Calculated properties

| crystal | space group | theory | result | measured |
|---|---|---|---|---|
| Hf3TiN4 | P4/mmm | PET-OMAD-S (machine-learned potential) | elastic constant C44 114.8 GPa; Hill-averaged Poisson ratio 0.240; longitudinal acoustic velocity (polycrystalline average) 6.126 km/s; polycrystalline transverse sound velocity 3.582 km/s; Debye temperature from elastic constants 532.9 K | - |
| CaZn2As2 | P-3m1 | GGA-PBEsol | unit cell dimension a 4.125 Å; cell length c 6.914 Å; density 5.227 g/cc; avg. NN distance r_NN 2.598 Å | a = 4.162, c = 7.01 Å (CaAl2Si2 type, X-ray diffraction), density 5.06 g/cm³ (CaAl2Si2 type, X-ray density, X-ray diffraction) |
| SrMg2Sb2 | P-3m1 | GGA-PBEsol | compression modulus 41 GPa | - |
| TiMoN2 | P-6m2 | GGA-PBEsol | DOS near E_F (about ±0.2 eV) 0.579 states/eV per atom; average v_F 2.711 10⁵ m/s; Hill-averaged shear modulus G_H 174.8 GPa; Young's modulus (Voigt–Reuss–Hill average) 445.8 GPa; elastic constant C11 583.5 GPa; elastic constant C12 214.0 GPa | - |